DFT results

According to LAK on r²SCAN geometries, an H atom (neighbours Ga at 1.66 Å (which has 4 O), Zn at 1.81 Å (4 O); nearest O at 2.34 and 2.38 Å) at interstitial H (charge -1; as H on metal; nearest metals Ga at 1.7 Å, Zn at 1.8 Å, Zn at 2.7 Å, Ga at 3.0 Å and Ga at 3.1 Å) in amorphous In-Ga-Zn oxide (In:Ga:Zn = 2:2:1) (remark: such values missed their lab check, which had only other elements; a learned potential made the glass; usually not the lowest form at this charge) has a ²H QCC (C_Q) of 0.049 MHz and a quadrupolar asymmetry of 0.57.
According to DFT (r2SCAN), an H atom (of a hydroxyl; nearest O at 0.971 and 1.96 Å; its O has In at 2.08 Å (which has 6 O), In at 2.20 Å (5 O)) at interstitial H (charge +1; as a hydroxyl; nearest metals Ga at 2.4 Å, Zn at 2.5 Å, In at 2.5 Å, Zn at 2.7 Å and In at 2.7 Å) in amorphous multicomponent oxide with In, Ga and Zn cations in a mole ratio of 4:2:3 (remark: such values missed their lab check, which had only other elements; a learned potential made the glass) has a ²H QCC (C_Q) of 0.271 MHz and a quadrupolar asymmetry of 0.07.
According to LAK on r²SCAN geometries, an H atom (neighbours Zn at 1.72 Å (which has 3 O), Zn at 1.72 Å (4 O); nearest O at 2.55 and 2.61 Å) at an O vacancy holding two H (charge 0; as two H on metals; the missing O was bonded to 1 Ga and 3 Zn; nearest metals Zn at 1.7 Å, Zn at 1.9 Å, Zn at 2.5 Å, Ga at 3.1 Å and In at 3.4 Å) in amorphous InGaZnO4 (remark: such values missed their lab check, which had only other elements; a learned potential made the glass; the sign means little, as η is near 1) has a ²H QCC (C_Q) of -0.033 MHz and a quadrupolar asymmetry of 0.99.
At the LAK on r²SCAN geometries level, an H atom (of a hydroxyl; nearest O at 0.993 and 1.63 Å; its O has Ga at 1.86 Å (which has 5 O), Zn at 2.17 Å (4 O), Zn at 2.28 Å (4 O)) at interstitial H (charge -1; as a hydroxyl; nearest metals Ga at 2.4 Å, Zn at 2.5 Å, Zn at 2.5 Å, Zn at 2.6 Å and Zn at 3.0 Å) in amorphous oxide of Ga and Zn in the atomic ratio 1:2 (remark: such values missed their lab check, which had only other elements; a learned potential made the glass; it may ionize in a larger cell; metals trap two of the electrons, and in HSE06 such forms are almost never as stable as charge +1) shows a ²H QCC (C_Q) of 0.207 MHz and a quadrupolar asymmetry of 0.07.
According to DFT (r2SCAN), an H atom (neighbours Ga at 1.70 Å (which has 3 O), Zn at 1.78 Å (3 O); nearest O at 2.63 and 2.76 Å) at an O vacancy holding one H (charge +1; as H on metal; the missing O was bonded to 1 In, 1 Ga and 2 Zn; nearest metals Ga at 1.9 Å, Zn at 2.0 Å, Zn at 2.4 Å, In at 2.8 Å and Zn at 3.6 Å) in amorphous In-Ga-Zn oxide (In:Ga:Zn = 1:3:6) (remark: such values missed their lab check, which had only other elements; a learned potential made the glass) has a ²H QCC (C_Q) of 0.049 MHz and a quadrupolar asymmetry of 0.58.
According to DFT (r2SCAN), an H atom (of a hydroxyl; nearest O at 0.979 and 1.72 Å; its O has Zn at 1.96 Å (which has 4 O), Zn at 1.99 Å (5 O), In at 2.21 Å (4 O)) at interstitial H (charge -1; as a hydroxyl; nearest metals Zn at 2.4 Å, Zn at 2.6 Å, Zn at 2.6 Å, Ga at 2.7 Å and In at 2.7 Å) in amorphous In-Ga-Zn oxide (In:Ga:Zn = 1:1:4) (remark: such values missed their lab check, which had only other elements; a learned potential made the glass; the structure isn't a minimum in HSE06; it may ionize in a larger cell; metals trap two of the electrons, and in HSE06 such forms are almost never as stable as charge +1) has a ²H QCC (C_Q) of 0.239 MHz and a quadrupolar asymmetry of 0.03.
According to DFT (r2SCAN), an H atom (neighbours Ga at 1.66 Å (which has 5 O), In at 2.29 Å (6 O); nearest O at 2.43 and 2.48 Å) at interstitial H (charge -1; as H on metal; nearest metals Ga at 1.7 Å, In at 2.3 Å, Ga at 2.5 Å, In at 2.8 Å and In at 3.1 Å) in amorphous In-Ga oxide (In:Ga = 1:5) (remark: such values missed their lab check, which had only other elements; a learned potential made the glass; usually not the lowest form at this charge) has a ²H QCC (C_Q) of 0.051 MHz and a quadrupolar asymmetry of 0.39.
At the LAK on r²SCAN geometries level, an H atom (neighbours In at 1.85 Å (which has 5 O), In at 2.13 Å (5 O); nearest O at 2.71 and 2.74 Å) at an O vacancy holding one H (charge +1; as H on metal; the missing O was bonded to 3 In; nearest metals In at 2.1 Å, In at 2.3 Å, In at 2.6 Å, In at 2.9 Å and In at 3.3 Å) in amorphous multicomponent oxide with In, Ga and Zn cations in a mole ratio of 5:1:6 (remark: such values missed their lab check, which had only other elements; a learned potential made the glass) shows a ²H QCC (C_Q) of 0.055 MHz and a quadrupolar asymmetry of 0.10.
According to DFT (r2SCAN), an H atom (neighbours Ga at 1.60 Å (which has 3 O), In at 2.18 Å (4 O); nearest O at 2.56 and 2.65 Å) at an O vacancy holding one H (charge +1; as H on metal; the missing O was bonded to 2 In and 1 Ga; nearest metals Ga at 1.8 Å, In at 2.2 Å, In at 2.4 Å, Ga at 3.4 Å and Zn at 3.5 Å) in amorphous In-Ga-Zn oxide (In:Ga:Zn = 3:1:2) (remark: such values missed their lab check, which had only other elements; a learned potential made the glass) has a ²H QCC (C_Q) of 0.073 MHz and a quadrupolar asymmetry of 0.22.
At the DFT (r2SCAN) level, an H atom (neighbours Ga at 1.61 Å (which has 3 O), Zn at 1.85 Å (3 O); nearest O at 2.78 and 2.86 Å) at an O vacancy holding one H (charge +1; as H on metal; the missing O was bonded to 1 Ga and 2 Zn; nearest metals Ga at 1.9 Å, Zn at 2.0 Å, Zn at 2.8 Å, Zn at 3.0 Å and Zn at 3.3 Å) in amorphous multicomponent oxide with In, Ga and Zn cations in a mole ratio of 2:1:1 (remark: such values missed their lab check, which had only other elements; a learned potential made the glass) shows a ²H QCC (C_Q) of 0.073 MHz and a quadrupolar asymmetry of 0.23.
At the DFT (r2SCAN) level, an H atom (neighbours In at 1.78 Å (which has 4 O); nearest O at 2.69 and 2.78 Å) at an O vacancy holding two H (charge 0; as two H on metals; the missing O was bonded to 2 In and 1 Ga; nearest metals Ga at 1.9 Å, In at 2.1 Å, In at 2.2 Å, Ga at 3.6 Å and In at 3.7 Å) in amorphous oxide of In and Ga in the atomic ratio 1:1 (remark: such values missed their lab check, which had only other elements; a learned potential made the glass) shows a ²H QCC (C_Q) of 0.050 MHz and a quadrupolar asymmetry of 0.04.
At the HSE06 on r²SCAN geometries level, an H atom (neighbours Zn at 1.78 Å (which has 4 O), In at 1.91 Å (5 O); nearest O at 2.45 and 2.58 Å) at interstitial H (charge -1; as H on metal; nearest metals Zn at 1.8 Å, In at 1.9 Å, Ga at 2.7 Å, In at 3.2 Å and Ga at 3.2 Å) in amorphous multicomponent oxide with In, Ga and Zn cations in a mole ratio of 1:3:2 (remark: such values missed their lab check, which had only other elements; a learned potential made the glass; usually not the lowest form at this charge) shows a ²H QCC (C_Q) of 0.036 MHz and a quadrupolar asymmetry of 0.72.
At the LAK on r²SCAN geometries level, an H atom (of a hydroxyl; nearest O at 0.974 and 2.09 Å; its O has Zn at 2.16 Å (which has 6 O), In at 2.19 Å (5 O), Zn at 2.28 Å (5 O)) at interstitial H (charge -1; as a hydroxyl; nearest metals Zn at 2.5 Å, Zn at 2.5 Å, Zn at 2.6 Å, In at 2.7 Å and In at 2.7 Å) in amorphous multicomponent oxide with In, Ga and Zn cations in a mole ratio of 2:1:3 (remark: such values missed their lab check, which had only other elements; a learned potential made the glass; metals trap two of the electrons, and in HSE06 such forms are almost never as stable as charge +1; includes a lasting rearrangement of the glass) shows a ²H QCC (C_Q) of 0.269 MHz and a quadrupolar asymmetry of 0.04.
At the DFT (r2SCAN) level, an H atom (of a hydroxyl; nearest O at 0.992 and 1.63 Å; its O has In at 2.12 Å (which has 7 O), In at 2.18 Å (6 O)) at interstitial H (charge +1; as a hydroxyl; nearest metals In at 2.4 Å, In at 2.8 Å, Zn at 2.8 Å, In at 2.8 Å and In at 2.9 Å) in amorphous multicomponent oxide with In, Ga and Zn cations in a mole ratio of 3:1:1 (remark: such values missed their lab check, which had only other elements; a learned potential made the glass) shows a ²H QCC (C_Q) of 0.206 MHz and a quadrupolar asymmetry of 0.01.
According to LAK on r²SCAN geometries, an H atom (neighbours Zn at 1.67 Å (which has 3 O), In at 1.88 Å (4 O); nearest O at 2.71 and 2.73 Å) at interstitial H (charge -1; as H on metal; nearest metals Zn at 1.7 Å, In at 1.9 Å, Zn at 2.7 Å, Ga at 2.9 Å and Zn at 3.4 Å) in amorphous multicomponent oxide with In, Ga and Zn cations in a mole ratio of 1:1:2 (remark: such values missed their lab check, which had only other elements; a learned potential made the glass; usually not the lowest form at this charge; includes a lasting rearrangement of the glass) has a ²H QCC (C_Q) of 0.063 MHz and a quadrupolar asymmetry of 0.25.
At the DFT (r2SCAN) level, an H atom (neighbours Ga at 1.55 Å (which has 4 O); nearest O at 2.35 and 2.65 Å) at interstitial H (charge -1; as H on metal; nearest metals Ga at 1.5 Å, Ga at 2.2 Å, Ga at 2.8 Å, Ga at 3.1 Å and Ga at 3.7 Å) in amorphous In-Ga oxide (In:Ga = 1:2) (remark: such values missed their lab check, which had only other elements; a learned potential made the glass; usually not the lowest form at this charge; includes a lasting rearrangement of the glass) shows a ²H QCC (C_Q) of 0.087 MHz and a quadrupolar asymmetry of 0.06.
According to HSE06 on r²SCAN geometries, an H atom (neighbours Ga at 1.55 Å (which has 3 O), Ga at 2.04 Å (4 O); nearest O at 2.40 and 2.53 Å) at interstitial H (charge -1; as H on metal; nearest metals Ga at 1.5 Å, Ga at 2.0 Å, Ga at 3.2 Å, Zn at 3.3 Å and Ga at 3.6 Å) in amorphous oxide of Ga and Zn in the atomic ratio 5:1 (remark: such values missed their lab check, which had only other elements; a learned potential made the glass; usually not the lowest form at this charge; includes a lasting rearrangement of the glass) has a ²H QCC (C_Q) of 0.081 MHz and a quadrupolar asymmetry of 0.26.
According to DFT (r2SCAN), an H atom (of a hydroxyl; nearest O at 0.976 and 2.06 Å; its O has Zn at 1.96 Å (which has 5 O), Zn at 2.05 Å (4 O), In at 2.25 Å (5 O)) at interstitial H (charge +1; as a hydroxyl; nearest metals Zn at 2.3 Å, Zn at 2.5 Å, In at 2.7 Å, Zn at 2.7 Å and In at 2.9 Å) in amorphous oxide of In and Zn in the atomic ratio 1:1 (remark: such values missed their lab check, which had only other elements; a learned potential made the glass; includes a lasting rearrangement of the glass) has a ²H QCC (C_Q) of 0.265 MHz and a quadrupolar asymmetry of 0.02.
At the LAK on r²SCAN geometries level, an H atom (neighbours Ga at 1.71 Å (which has 4 O), Ga at 1.77 Å (4 O); nearest O at 2.65 and 2.66 Å) at an O vacancy holding one H (charge +1; as H on metal; the missing O was bonded to 3 Ga; nearest metals Ga at 1.7 Å, Ga at 1.9 Å, Ga at 2.5 Å, Ga at 3.1 Å and Ga at 3.5 Å) in amorphous Ga2O3 (remark: such values missed their lab check, which had only other elements; a learned potential made the glass) shows a ²H QCC (C_Q) of 0.065 MHz and a quadrupolar asymmetry of 0.38.